We ran RPBE//rev-vdW-DF2 on MoOBr4 adsorbed on Mo(110) (remark: the same calculation in rev-vdW-DF2 missed its lab check; some starts fell apart, so it may be short-lived) and found that its adsorbate binding energy (negative = attractive) is -4.28 eV and its ΔE_form (ref. Mo(s), HBr(g), H2O(g), H2(g)) is -5.23 eV.
When cyclo[C(CH2)CHCHCHCH] adsorbed on δ-phase Ni2Si(100) with Ni termination (axes b < a < c) is calculated with optB88-vdW//rev-vdW-DF2 (remark: the same calculation in rev-vdW-DF2 missed its lab check), the adsorbate binding energy (negative = attractive) is -2.58 eV and the ΔEf [CH4(g)/H2(g) reference] is 5.18 eV.
When HOAc on a clean AlN(10-10) surface (coverage 1.08 per nm², intact) is calculated with ωB97M-V//r2SCAN+rVV10 (remark: not checked against measurements; at best metastable, as a reacted form is lower in r2SCAN+rVV10), the electronic adsorption energy ΔE_ads, exothermic negative is -2.34 eV.
When CH3CH2NHCH3 adsorbed on the Rh(111) surface is calculated with RPBE//rev-vdW-DF2 (remark: the same calculation in rev-vdW-DF2 missed its lab check), the adsorbate binding energy (negative = attractive) is -0.26 eV and the E_form (ref. CH4(g), NH3(g), H2(g)) is 2.64 eV.